DFT results

Crystal  Symmetry  Method  ρ [g cm⁻³]  Mean NN distance [angstrom]  Lattice parameter a [angstrom]  Lattice parameter c [angstrom]  Average distance from the Cu site to its first coordination shell [angstrom]
Ag$_3$Cu$_3$Sn$_2$  #160  GGA-PBE  9.023  2.744  4.608  22.57  2.958